Computed values

## am-InGaZnO₄ with a surface OH concentration of 6.9 per nm², N atom (bonded to H and 2 C, and to Ga of the surface; donating an H bond to O) of intact adsorbed HNMe2, coverage 0.86 per nm²
HSE06 ΔSCF on r2SCAN+rVV10 geometries results
remark: its lab check passed, but had no case like this; one small patch, and a learned potential made the glass; the surface is metastable, as it has a lower form
core-level N 1s binding energy (from the vacuum level of the adsorbate-free surface, calibrated to one measured line): 405.13 eV